Simulation summary

bare (0001) β-Si₃N₄, As atom (bonded to 3 H, and to Si of the surface) of intact adsorbed AsH3, coverage 0.67 per nm² / r2SCAN ΔSCF on r2SCAN+rVV10 geometries (remark: its lab check passed, but had no case like this; the surface is metastable, as it has a lower form; its calibration, in a metal, may not carry over; at best metastable, as a reacted form is lower) / As 3d5/2 binding energy (referenced to the vacuum level of the adsorbate-free surface, calibrated to one measured line): 49.26 eV